Computed values

When 4H-SiC (P63mc) doped with manganese to 3.0×10²¹ cm⁻³ (6.25% of the carbon sites) (q = 0 dopants repeated periodically, hexagonal site bonded to 4 Si, r2SCAN lattice constants of the undoped host, Cₛ site symmetry, spin-orbit omitted) is calculated with TASK on r²SCAN geometries (remark: not checked against measurements; another form is close in energy, and other methods may prefer it), the calculated mean energy of the fourth-lowest minority-spin impurity band in the gap (above the valence band edge) is 2.03 eV, the calculated bottom of the fourth-lowest minority-spin impurity band in the gap (above the valence band edge) is 1.58 eV, the calculated top of the fourth-lowest minority-spin impurity band in the gap (above the valence band edge) is 2.25 eV, the filling of the fourth-lowest minority-spin impurity band in the gap is 100 %, the share on Mn of the fourth-lowest minority-spin impurity band in the gap is 76 % and the share on Mn's neighbors of the fourth-lowest minority-spin impurity band in the gap is 9.0 %.